First-principles data

With DFT (PBEsol), we obtain for Ga2Al3As5 (Cm, monoclinic) (uniaxial strain ∥ [100]: -1.6%) (remark: without LO-TO splitting) a highest zone-center phonon of 368 cm⁻¹.
With PET-OMat-S (machine-learned potential), we obtain for In2Al3As3Bi2 (R3m) (on the lattice of In2Al3As3Sb2) (remark: without LO-TO splitting) a highest zone-center phonon of 337 cm⁻¹.
Calculations on In3GaN4 (P-43m) with HSE06 hybrid DFT (remark: without LO-TO splitting) yield a highest zone-center phonon of 624 cm⁻¹.
Calculations on HgInPTe (R3m, rhombohedral) ((10-10) biaxial strain, ε = -1.5%) with r2SCAN meta-GGA (remark: without LO-TO splitting) yield a highest zone-center phonon of 297 cm⁻¹.